Formula  Functional  Remark  Closest Al separation at the energetically most favourable adsorption site [Å]  Δz from the clean surface's topmost atom, at the most stable binding site [Å]  Bader charge in the most favourable adsorption site [e]  Magnitude of the adatom's Hirshfeld magnetic moment (spin only) at the lowest-energy site [μ_B]
lone Al adatom on an Pb-doped Al(111) surface (1/4 of top-layer sites substituted)  r2SCAN+rVV10  the adatom is metastable, as it's lower once it enters or rearranges the surface; the added element's arrangement is assumed  2.73  0.77  0.09  0.00